Calculated properties

Si(OH)F2–OSiH3 + H2O (aqueous Si–O cleavage, SiO2 cluster model) (in water alone, 1 additional explicit solvent water, associative mechanism) was studied in ωB97M-V/SMD//B3LYP-D4 (remark: this method missed its lab check), where its Gibbs energy of the reactant complex relative to the separated reactants (25 °C) equals 9.4 kJ/mol, its Gibbs energy of the first transition state relative to the separated reactants (Si-O forms, 25 °C) equals 27.6 kJ/mol, its Gibbs energy of the first intermediate relative to the separated reactants (adduct, 25 °C) equals 26.8 kJ/mol, its Gibbs energy of the second transition state relative to the separated reactants (H transfer, 25 °C) equals 63.6 kJ/mol, its Gibbs energy of the second intermediate relative to the separated reactants (adduct, 25 °C) equals 56.1 kJ/mol and its Gibbs energy of the third intermediate relative to the separated reactants (adduct, 25 °C) equals 41.4 kJ/mol.

Within PBE0-D3(BJ)/SMD//B3LYP-D4, HF-mediated Si–O bond scission in the SiO2 model cluster SiF3-OSi(OH)3 in water (1 M etchant, no further explicit water, associative path) (remark: this method missed its lab check) is found to have a Gibbs energy of the reactant complex relative to the separated reactants (25 °C) of 7.4 kJ/mol, a Gibbs energy of the first transition state relative to the separated reactants (Si-F forms and H transfer, 25 °C) of 101.2 kJ/mol, a Gibbs energy of the intermediate relative to the separated reactants (adduct, 25 °C) of 20.6 kJ/mol and a Gibbs energy of the product complex relative to the separated reactants (25 °C) of 21.2 kJ/mol.

Within PBE0-D3(BJ)/SMD//B3LYP-D4, the aqueous cleavage of the Ga-O bond of Ga(OH)2(H2O)-OSi(OH)3 (a cluster model of a silicate of Ga) by HF with H3O⁺ (3 further explicit waters, etchant at 1 mol/L, its parts already together, a path on which the metal first binds the new group) (remark: this method missed its lab check; includes the metal's uptake of water; the metal may hold too few waters; forms with a further bridge, which can be much lower, were left out) is found to have a Gibbs energy of the reactant complex relative to the separated reactants (25 °C) of -36.1 kJ/mol, a Gibbs energy of the second transition state relative to the separated reactants (H transfer, 25 °C) of -29.4 kJ/mol, a Gibbs energy of the second intermediate relative to the separated reactants (with the bond whole and a new group other than water on the metal, 25 °C) of -35.9 kJ/mol and a Gibbs energy of the third transition state relative to the separated reactants (Ga-O breaks, 25 °C) of -15.8 kJ/mol.

the aqueous cleavage of the Si-O bond of Si(OH)2-O in the ring Si(OH)2O(SiH2O)4 (a cluster model of SiO2) by OH⁻ with N(CH3)4⁺ (3 additional explicit water molecules, 1 M preassociated etchant, associative pathway) was studied in ωB97M-V/SMD//B3LYP-D4 (remark: this method missed its lab check), where its Gibbs energy of the reactant complex relative to the separated reactants (25 °C) equals -36.4 kJ/mol, its Gibbs energy of the first transition state relative to the separated reactants (Si-O forms and H transfer, 25 °C) equals 28.3 kJ/mol, its Gibbs energy of the intermediate relative to the separated reactants (adduct, 25 °C) equals -17.2 kJ/mol, its Gibbs energy of the second transition state relative to the separated reactants (Si-O breaks, 25 °C) equals 7.3 kJ/mol and its Gibbs energy of the product complex relative to the separated reactants (25 °C) equals -32.6 kJ/mol.

the aqueous cleavage of the Ge-O bond of GeH2(GeH3)-OH (a cluster model of germanium) by acid hydrolysis with H3O⁺ (associative pathway, 3 additional explicit waters, etchant concentration 1 mol/L) was studied in r2SCAN-D4/SMD//B3LYP-D4 (remark: this method missed its lab check), where its Gibbs energy of the reactant complex relative to the separated reactants (25 °C) equals 14.3 kJ/mol, its Gibbs energy of the intermediate relative to the separated reactants (adduct, 25 °C) equals 23.3 kJ/mol and its Gibbs energy of the product complex relative to the separated reactants (25 °C) equals 18.5 kJ/mol.

Within ωB97M-V/SMD//B3LYP-D4, the aqueous oxidation of the Si-Si bond of SiH(OSiH3)2-SiH3 (a cluster model of silicon's native oxide) by H2SO5 (one-step oxidation by 1 molar preassociated etchant with 3 added explicit waters) (remark: this method missed its lab check) is found to have a Gibbs energy of the reactant complex relative to the separated reactants (25 °C) of 29.6 kJ/mol, a Gibbs energy of the transition state relative to the separated reactants (2 Si-O bonds form, Si-Si breaks, O-O breaks and 2 H transfers, 25 °C) of 96.5 kJ/mol and a Gibbs energy of the product complex relative to the separated reactants (25 °C) of -526.3 kJ/mol.

Within PBE0-D3(BJ)/SMD//B3LYP-D4, the aqueous oxidation of the Si-Si bond of SiF3-SiH2PH2 (a cluster model of phosphorus-doped silicon) by peracetic acid (1 M etchant, +3 explicit H2O, multi-step oxidation) (remark: this method missed its lab check) is found to have a Gibbs energy of the reactant complex relative to the separated reactants (25 °C) of 30.1 kJ/mol, a Gibbs energy of the first transition state relative to the separated reactants (Si-O forms and H transfer, 25 °C) of 34.1 kJ/mol, a Gibbs energy of the intermediate relative to the separated reactants (adduct, 25 °C) of 20.4 kJ/mol, a Gibbs energy of the second transition state relative to the separated reactants (2 Si-O bonds form, Si-Si breaks and O-O breaks, 25 °C) of 33.4 kJ/mol and a Gibbs energy of the product complex relative to the separated reactants (25 °C) of -494.3 kJ/mol.

the reaction in which H2SO5 in water oxidizes the silicon–germanium bond of the SiGe model cluster SiH2(OH)-GeH3 (1 mol dm⁻³ preassociated etchant, 3 further water molecules treated explicitly, oxidation in more than one elementary step) was studied in ωB97M-V/C-PCM//B3LYP-D4 (remark: this method missed its lab check), where its Gibbs energy of the reactant complex relative to the separated reactants (25 °C) equals 16.5 kJ/mol, its Gibbs energy of the intermediate relative to the separated reactants (adduct, 25 °C) equals 43.9 kJ/mol, its Gibbs energy of the second transition state relative to the separated reactants (Si-O forms, Ge-O forms, Si-Ge breaks, O-O breaks and H transfer, 25 °C) equals 101.2 kJ/mol and its Gibbs energy of the product complex relative to the separated reactants (25 °C) equals -453.4 kJ/mol.

Within PBE0-D3(BJ)/SMD//B3LYP-D4, the aqueous cleavage of the Si-C bond of Si(OH)3-CH3 (a cluster model of a low-k organosilicate) by HF2⁻ (4 further explicit waters, etchant at 1 mol/L, associative path) (remark: this method missed its lab check) is found to have a Gibbs energy of the reactant complex relative to the separated reactants (25 °C) of 4.7 kJ/mol, a Gibbs energy of the first transition state relative to the separated reactants (Si-F forms, 25 °C) of 68.6 kJ/mol, a Gibbs energy of the intermediate relative to the separated reactants (adduct, 25 °C) of 49.0 kJ/mol, a Gibbs energy of the second transition state relative to the separated reactants (Si-C breaks and H transfer, 25 °C) of 154.6 kJ/mol and a Gibbs energy of the product complex relative to the separated reactants (25 °C) of -90.8 kJ/mol.

Within ωB97M-V/C-PCM//B3LYP-D4, Zr–O bond cleavage by F⁻ in the zirconium silicate cluster model Zr(OSiH3)2(OH)-OSiH3 in aqueous solution (3 additional explicit H₂O, etchant at 1 mol L⁻¹, path starting with binding of the new group at the metal center) (remark: this method missed its lab check; includes the metal's uptake of water; the metal may hold too few waters; forms with a further bridge, which can be much lower, were left out) is found to have a Gibbs energy of the reactant complex relative to the separated reactants (25 °C) of -51.7 kJ/mol, a Gibbs energy of the first transition state relative to the separated reactants (Zr-F forms, 25 °C) of -21.4 kJ/mol, a Gibbs energy of the first intermediate relative to the separated reactants (with the bond whole and a new group other than water on the metal, 25 °C) of -89.9 kJ/mol, a Gibbs energy of the second transition state relative to the separated reactants (2 H transfers, 25 °C) of -45.7 kJ/mol, a Gibbs energy of the second intermediate relative to the separated reactants (with the bond whole and a new group other than water on the metal, 25 °C) of -60.0 kJ/mol and a Gibbs energy of the third transition state relative to the separated reactants (Zr-O breaks, 25 °C) of -23.7 kJ/mol.

the aqueous cleavage of the Hf-O bond of Hf(OH)3-OHf(OH)3 (a cluster model of HfO2) by HF (no further explicit waters, etchant at 1 mol/L, a path on which the metal first binds the new group) was studied in ωB97M-V/SMD//B3LYP-D4 (remark: this method missed its lab check; includes the metal's uptake of water; the metal may hold too few waters; forms with a further bridge, which can be much lower, were left out), where its Gibbs energy of the reactant complex relative to the separated reactants (25 °C) equals -15.3 kJ/mol, its Gibbs energy of the first transition state relative to the separated reactants (Hf-F forms and H transfer, 25 °C) equals -9.5 kJ/mol, its Gibbs energy of the first intermediate relative to the separated reactants (with the bond whole and a new group other than water on the metal, 25 °C) equals -85.5 kJ/mol, its Gibbs energy of the second transition state relative to the separated reactants (H transfer, 25 °C) equals -17.2 kJ/mol, its Gibbs energy of the second intermediate relative to the separated reactants (with the bond whole and a new group other than water on the metal, 25 °C) equals -69.0 kJ/mol and its Gibbs energy of the product complex relative to the separated reactants (25 °C) equals -20.8 kJ/mol.

Within LC-ωPBE-D3(BJ)/SMD//B3LYP-D4, the aqueous cleavage of the Si-N bond of Si(NHSiH3)(NH2)2-NH2 (a cluster model of silicon nitride) by OH⁻ with N(CH3)4⁺ (3 further explicit waters, etchant at 1 mol/L, its parts already together, associative path) (remark: this method missed its lab check) is found to have a Gibbs energy of the reactant complex relative to the separated reactants (25 °C) of 17.9 kJ/mol, a Gibbs energy of the first transition state relative to the separated reactants (Si-O forms, 25 °C) of 69.3 kJ/mol, a Gibbs energy of the first intermediate relative to the separated reactants (adduct, 25 °C) of 36.3 kJ/mol, a Gibbs energy of the second intermediate relative to the separated reactants (adduct, 25 °C) of 14.5 kJ/mol, a Gibbs energy of the third intermediate relative to the separated reactants (adduct, 25 °C) of 19.9 kJ/mol and a Gibbs energy of the product complex relative to the separated reactants (25 °C) of -41.5 kJ/mol.

Within ωB97M-V/SMD//B3LYP-D4, the aqueous cleavage of the Si-O bond of Si(OSiH3)(OH)F-OSiH3 (a cluster model of SiO2) by F⁻ with NH4⁺ (3 further explicit waters, etchant at 1 mol/L, its parts already together, associative path) (remark: this method missed its lab check) is found to have a Gibbs energy of the reactant complex relative to the separated reactants (25 °C) of 16.9 kJ/mol, a Gibbs energy of the first intermediate relative to the separated reactants (adduct, 25 °C) of -0.1 kJ/mol, a Gibbs energy of the second intermediate relative to the separated reactants (adduct, 25 °C) of 63.4 kJ/mol, a Gibbs energy of the third transition state relative to the separated reactants (Si-O breaks, 25 °C) of 63.8 kJ/mol and a Gibbs energy of the product complex relative to the separated reactants (25 °C) of 9.1 kJ/mol.

the aqueous cleavage of the Ge-Ge bond of GeH2(GeH3)-GeH3 (a cluster model of germanium) by water (2 further explicit waters, in pure water, direct path with no adduct) was studied in LC-ωPBE-D3(BJ)/SMD//B3LYP-D4 (remark: this method missed its lab check), where its Gibbs energy of the reactant complex relative to the separated reactants (25 °C) equals 21.7 kJ/mol, its Gibbs energy of the first transition state relative to the separated reactants (Ge-O forms, Ge-Ge breaks and H transfer, 25 °C) equals 191.8 kJ/mol, its Gibbs energy of the intermediate relative to the separated reactants (with the bond broken and a new group on the center, 25 °C) equals 184.1 kJ/mol and its Gibbs energy of the product complex relative to the separated reactants (25 °C) equals 42.0 kJ/mol.

Within r2SCAN-D4/SMD//B3LYP-D4, the aqueous cleavage of the Ta-O bond of TaO(OH)2-OTaO(OH)2 (a cluster model of Ta2O5) by OH⁻ (2 further explicit waters, etchant at 1 mol/L, hydrolysis) (remark: this method missed its lab check; includes the metal's uptake of water; the metal may hold too few waters; forms with a further bridge, which can be much lower, were left out) is found to have a Gibbs energy of the reactant complex relative to the separated reactants (25 °C) of -121.4 kJ/mol and a Gibbs energy of the product complex relative to the separated reactants (25 °C) of -76.5 kJ/mol.

Within LC-ωPBE-D3(BJ)/SMD//B3LYP-D4, Si(OH)2F-NHSiH3 + HO2⁻ (O-O intact) in aqueous solution, Si-N bond cleavage (silicon nitride cluster model) (associative pathway, 3 additional explicit waters, etchant concentration 1 mol/L) (remark: this method missed its lab check) is found to have a Gibbs energy of the reactant complex relative to the separated reactants (25 °C) of -20.3 kJ/mol, a Gibbs energy of the first transition state relative to the separated reactants (Si-O forms, 25 °C) of 13.1 kJ/mol, a Gibbs energy of the first intermediate relative to the separated reactants (adduct, 25 °C) of -15.3 kJ/mol, a Gibbs energy of the second intermediate relative to the separated reactants (adduct, 25 °C) of 8.4 kJ/mol, a Gibbs energy of the third transition state relative to the separated reactants (Si-N breaks, 25 °C) of 24.3 kJ/mol and a Gibbs energy of the product complex relative to the separated reactants (25 °C) of -37.9 kJ/mol.

Within PBE0-D3(BJ)/SMD//B3LYP-D4, the aqueous-phase reaction of OH⁻ and N(CH3)4⁺ with the silicon cluster model SiH(SiH3)(OH)-SiH3 that breaks the Si–Si bond (3 additional explicit water molecules, 1 M preassociated etchant, associative pathway) (remark: this method missed its lab check) is found to have a Gibbs energy of the reactant complex relative to the separated reactants (25 °C) of -22.4 kJ/mol, a Gibbs energy of the first transition state relative to the separated reactants (Si-O forms and H transfer, 25 °C) of 35.4 kJ/mol, a Gibbs energy of the first intermediate relative to the separated reactants (adduct, 25 °C) of 12.2 kJ/mol, a Gibbs energy of the second transition state relative to the separated reactants (Si-Si breaks, 25 °C) of 15.9 kJ/mol, a Gibbs energy of the second intermediate relative to the separated reactants (with the bond broken and a new group on the center, 25 °C) of -7.2 kJ/mol and a Gibbs energy of the third transition state relative to the separated reactants (H transfer, 25 °C) of -8.8 kJ/mol.

the aqueous cleavage of the W-O bond of WO2(OH)-OWO2OH (a cluster model of WO3) by F⁻ (4 further explicit waters, etchant at 1 mol/L, a path on which the metal first binds the new group) was studied in ωB97M-V/C-PCM//B3LYP-D4 (remark: this method missed its lab check; includes the metal's uptake of water; the metal may hold too few waters; forms with a further bridge, which can be much lower, were left out), where its Gibbs energy of the reactant complex relative to the separated reactants (25 °C) equals -109.4 kJ/mol, its Gibbs energy of the first transition state relative to the separated reactants (W-F forms and H transfer, 25 °C) equals -82.1 kJ/mol, its Gibbs energy of the first intermediate relative to the separated reactants (with the bond whole and a new group other than water on the metal, 25 °C) equals -148.4 kJ/mol, its Gibbs energy of the second transition state relative to the separated reactants (H transfer, 25 °C) equals -91.6 kJ/mol, its Gibbs energy of the second intermediate relative to the separated reactants (with the bond whole and a new group other than water on the metal, 25 °C) equals -129.1 kJ/mol and its Gibbs energy of the third transition state relative to the separated reactants (W-O breaks, 25 °C) equals -110.0 kJ/mol.

Within ωB97M-V/SMD//B3LYP-D4, the hafnium silicate model compound Si(OH)3-OHf(OH)3 undergoing Si–O cleavage by H3PO4 in aqueous medium (associative pathway, 3 additional explicit waters, etchant concentration 1 mol/L) (remark: this method missed its lab check; includes the metal's uptake of water; the metal may hold too few waters; forms with a further bridge, which can be much lower, were left out) is found to have a Gibbs energy of the reactant complex relative to the separated reactants (25 °C) of -76.6 kJ/mol, a Gibbs energy of the first transition state relative to the separated reactants (Si-O forms and H transfer, 25 °C) of -17.3 kJ/mol, a Gibbs energy of the first intermediate relative to the separated reactants (adduct, 25 °C) of -24.7 kJ/mol, a Gibbs energy of the second transition state relative to the separated reactants (H transfer, 25 °C) of -3.8 kJ/mol, a Gibbs energy of the second intermediate relative to the separated reactants (adduct, 25 °C) of -6.7 kJ/mol and a Gibbs energy of the third intermediate relative to the separated reactants (adduct, 25 °C) of -14.0 kJ/mol.

the H3PO4-promoted aqueous-phase hydrolysis of the Si-N linkage in the SiF3-NHSi(CH3)3 cluster representing SiCN (associative pathway, 3 additional explicit waters, etchant concentration 1 mol/L) was studied in ωB97M-V/C-PCM//B3LYP-D4 (remark: this method missed its lab check), where its Gibbs energy of the reactant complex relative to the separated reactants (25 °C) equals 36.9 kJ/mol, its Gibbs energy of the first transition state relative to the separated reactants (Si-O forms, 25 °C) equals 43.0 kJ/mol, its Gibbs energy of the first intermediate relative to the separated reactants (adduct, 25 °C) equals 34.5 kJ/mol, its Gibbs energy of the second transition state relative to the separated reactants (H transfer, 25 °C) equals 32.5 kJ/mol, its Gibbs energy of the second intermediate relative to the separated reactants (adduct, 25 °C) equals -10.7 kJ/mol and its Gibbs energy of the third transition state relative to the separated reactants (Si-O forms, 25 °C) equals 3.5 kJ/mol.

Within r2SCAN-D4/SMD//B3LYP-D4, Si–N bond cleavage in the silicon nitride cluster model Si(OH)2F-NHSiH3 by two HF molecules in aqueous solution (3 additional explicit water molecules, 1 M preassociated etchant, associative pathway) (remark: this method missed its lab check) is found to have a Gibbs energy of the reactant complex relative to the separated reactants (25 °C) of 13.9 kJ/mol, a Gibbs energy of the first transition state relative to the separated reactants (Si-F forms, 25 °C) of 38.0 kJ/mol, a Gibbs energy of the intermediate relative to the separated reactants (adduct, 25 °C) of -16.4 kJ/mol, a Gibbs energy of the second transition state relative to the separated reactants (Si-N breaks, 25 °C) of -6.6 kJ/mol and a Gibbs energy of the product complex relative to the separated reactants (25 °C) of -64.7 kJ/mol.

Within PBE0-D3(BJ)/SMD//B3LYP-D4, the aqueous cleavage of the Si-H bond of SiH2(CH3)-H (a cluster model of hydrogen-rich SiC or SiCO) by water (direct mechanism in pure water, no adduct, 3 extra explicit H2O) (remark: this method missed its lab check) is found to have a Gibbs energy of the reactant complex relative to the separated reactants (25 °C) of 16.0 kJ/mol, a Gibbs energy of the transition state relative to the separated reactants (Si-O forms, Si-H breaks and 4 H transfers, 25 °C) of 126.9 kJ/mol and a Gibbs energy of the product complex relative to the separated reactants (25 °C) of -43.9 kJ/mol.

the aqueous cleavage of the Si-Ge bond of Si(GeH3)2(OH)-GeH3 (a cluster model of SiGe) by HF2⁻ with NH4⁺ (3 further explicit waters, etchant at 1 mol/L, its parts already together, associative path) was studied in ωB97M-V/C-PCM//B3LYP-D4 (remark: this method missed its lab check), where its Gibbs energy of the reactant complex relative to the separated reactants (25 °C) equals 24.9 kJ/mol, its Gibbs energy of the first transition state relative to the separated reactants (Si-F forms, 25 °C) equals 59.1 kJ/mol, its Gibbs energy of the first intermediate relative to the separated reactants (adduct, 25 °C) equals 48.3 kJ/mol, its Gibbs energy of the second intermediate relative to the separated reactants (with the bond broken and a new group on the center, 25 °C) equals 59.1 kJ/mol, its Gibbs energy of the third transition state relative to the separated reactants (2 H transfers, 25 °C) equals 55.5 kJ/mol and its Gibbs energy of the product complex relative to the separated reactants (25 °C) equals -54.0 kJ/mol.

Within LC-ωPBE-D3(BJ)/SMD//B3LYP-D4, the reaction of H3O⁺(aq) with the GaN model cluster GaF2(H2O)-NHGa(OH)2(H2O) that hydrolyzes the Ga–N bond (hydrolysis reaction, 3 additional explicit waters, etchant concentration 1 mol/L) (remark: this method missed its lab check; includes the metal's uptake of water; the metal may hold too few waters; forms with a further bridge, which can be much lower, were left out) is found to have a Gibbs energy of the reactant complex relative to the separated reactants (25 °C) of -13.0 kJ/mol, a Gibbs energy of the transition state relative to the separated reactants (Ga-N breaks and H transfer, 25 °C) of 64.3 kJ/mol and a Gibbs energy of the product complex relative to the separated reactants (25 °C) of -40.3 kJ/mol.